amorphous InGaZnO4 of low density (4.75 g/cm³), Ga atom (bonded to 4 O; 3.16 Å from the defect) at an O vacancy (charge +2; the missing O was bonded to 1 In and 2 Ga; nearest metals In at 2.0 Å, Ga at 2.7 Å, Ga at 3.0 Å, Ga at 3.2 Å and Ga at 3.7 Å) / HSE06 on r2SCAN geometries (remark: such values missed their lab check; a learned potential made the glass; includes a lasting rearrangement of the glass) / quadrupole coupling C_Q of ⁷¹Ga: 22.6 MHz